r2SCAN gives a neutral P vacancy (site 6 of 7) in Ga4B3P7 in Cm (42-atom cell, from the pure elements) an E_f of 2.91 eV.
TM gives beta-TeI in C2/m a calculated largest energy gap near the Fermi level of 0.832 eV and a calculated E_gap (HOMO-LUMO) of 0.832 eV. In the lab, TeI (C2/m) shows a band gap of 0.78 eV (β, single crystal, thermal gap from conductivity, electrical conductivity vs temperature).
PBEsol predicts that a (10-10)-oriented hexagonal Ga3NiIr2Ti3 surface in P-62m (18.4 Å film) has a specific surface energy of 2.58 J/m2.
SOGGA11 predicts that W5CrN6 in P3m1 has an average DOS within approximately ±0.4 eV of the Fermi level of 0.650 states/eV per atom, a DOS spin polarization near EF of 4.87 % and a highest spin magnetic moment among all atomic sites of 1.687 Bohr magnetons.
HSE06 gives a (11-20)-oriented hexagonal VTaNa2Se4 surface in P-6m2 (8.6 Å film) a magnetic moment per atom of 0.25 μ_B/atom.
HSE06 predicts that a (11-20)-oriented trigonal MnTlAsI6 surface in P312 (7.3 Å film) has a magnetic moment per atom of 0.56 μ_B/atom.
r2SCAN gives the point defect Au_Cd (site 2 of 2) in monoclinic ordered Mg0.2Cd0.4Hg0.4Te in Cm (1 in 6) a unit cell dimension a of 15.32 Å, a length of lattice vector b of 4.625 Å, a c-axis lattice parameter of 11.26 Å, a ⟨dNN⟩ (dopant site, 4-fold coordination) of 2.730 Å and a relative change in volume per atom of -1.173 %.
HSE06+D3(BJ) predicts that the point defect Sb_S (site 3 of 3) in orthorhombic ordered W0.5Mo0.5S1.5Se0.5 in Pmc2_1 (1 in 12) (remark: doubtful: it includes the strain energy of another functional's geometry) has a substitution energy of 2.93 eV.